| Formula | Space group | Method | Density of states effective mass for electrons [m₀] | Effective DOS Nc (T = 300 K) [cm⁻³] | Energy separation to the next conduction band of the same spin [eV] | Absolute energy difference between the majority- and minority-spin conduction band edges [eV] | Hole density-of-states effective mass [m₀] | Effective density of states for holes at T = 300 K [cm⁻³] |
|---|---|---|---|---|---|---|---|---|
| Ca6PuO8 | Fm-3m, cubic | DFT (r2SCAN) | 4.2 | 2.1e+20 | 0.15 | 1.02 | 14 | 1.3e+21 |